Computed values

Al/InAs(110) (single adatom, bare surface); HSE06+D3(BJ)//r2SCAN+rVV10 (remark: the same calculation in r2SCAN+rVV10 missed its lab check on metal adatoms; the adatom is metastable, as it's lower once it enters or rearranges the surface; the program warned about an electronic state); adsorption energy referenced to the isolated gas-phase atom (negative if bound): -2.357 eV
cubic CoSi in P2₁3, cubic, He interstitial defect, another low-energy site, He with 1 Co and 3 Si neighbors, 1.51 Å from the nearest ideal Co lattice position; r2SCAN+rVV10 on rescaled r2SCAN geometries (remark: not checked against measurements); E − E_ref (no ZPE, ref. = most stable site in r2SCAN, with He adjacent to 2 Co + 1 Si): 0.16 eV
reaction [Pd(C₃H₄N₂)(H₂O)₃]²⁺ + C₃H₄N₂ ⇌ [Pd(C₃H₄N₂)₂(H₂O)₂]²⁺ + H₂O in aqueous solution, ligand, in any protonation state: imidazole; PBE0-D3(BJ)/SMD//B3LYP-D4 with 12 explicit outer waters (remark: the same calculation in ωB97M-V/SMD missed its lab check; the method's mean absolute error on like measurements is 3.3 log units; a structure keeps a stray imaginary mode); log stability constant (log₁₀ K) at 25 °C: 9.6
Pd in place of one Ru atom in the top plane of the Ru(10-11) surface; rev-vdW-DF2 (remark: this method missed its lab check on pure metals); substitution energy of Pd for Ru relative to bulk Pd and bulk Ru: -0.51 eV; segregation energy E_seg with respect to the same type of site at a depth of 4.4 Å (negative if this site is favoured): -1.02 eV